Calculations on the reaction O-H* + Ta(NtBu)(NMe2)3 → O-Ta(NHtBu)(NMe2)3* (Ta(NtBu)(NMe2)3 = (tert-butylimido)tris(dimethylamido)tantalum) at a full inhibitor layer of (dimethylamino)trimethylsilane (bound by SiMe3(NMe2) + H* → SiC3H9* + C2H7N; 0.7 per nm²) on methylated amorphous SiO2 (a model of SiOCH), with 2.8 Si-CH3 and 1.4 OH per nm² (1.45 nm² cell) with optB88-vdW//r2SCAN+rVV10 (remark: not checked against measurements; one patch of a glass that a learned potential made; the slab may have a lower form) yield a transition-state energy relative to the separated reactants of -0.32 eV, an activation barrier relative to the adsorbed state of 0.97 eV, a TS energy on the inhibited surface relative to that on the uninhibited surface, each at its best site of 0.78 eV and a reaction energy from the separated reactants to the adsorbed products of -1.71 eV.